Computed values

Sc$_3$Zr$_3$Si$_2$P$_4$S$_{24}$Cl (space group P1, No. 1), scheme: MBD-FI, parts: chains by HSE06+TS (on r2SCAN+rVV10's structures) → binding energy of chains in HSE06+TS 450 meV/Å